r2SCAN+rVV10 run on Ba2MgCd3Bi4 (space group P4/nmm) finished: density = 7.63 g/cm³, energy above competing phases = 19 meV/atom, cohesive energy = 2.63 eV/atom, states at Fermi level = 0.037 per eV per atom
r2SCAN run on Li2AgNbO4 (space group Cmcm) finished: density = 4.39 g/cm³, cohesive energy = 5.12 eV/atom
PBE run on AlAsO4 (space group F-43m) finished: density = 2.25 g/cm³, cohesive energy = 5.07 eV/atom; vs expt.: AlAsO4 (trigonal, P3121): density = 3.359 g/cm³
r2SCAN run on Mn2Ta2O9 (space group P1) finished: density = 7.17 g/cm³, energy above competing phases = 37 meV/atom, cohesive energy = 6.24 eV/atom
r2SCAN run on double perovskite Sr2CuTeO6 finished: density = 6.12 g/cm³, energy above competing phases = -5 meV/atom, cohesive energy = 4.71 eV/atom
r2SCAN+rVV10 run on CsCoO2 (space group I-42d) finished: density = 5.39 g/cm³, cohesive energy = 4.33 eV/atom
r2SCAN+rVV10 run on RbPbF3 (space group R3c) finished: density = 5.84 g/cm³, cohesive energy = 4.03 eV/atom
r2SCAN run on KCdBi (space group P6_3/mmc) finished: density = 5.38 g/cm³, energy above competing phases = 28 meV/atom, cohesive energy = 1.81 eV/atom, states at Fermi level = 0.022 per eV per atom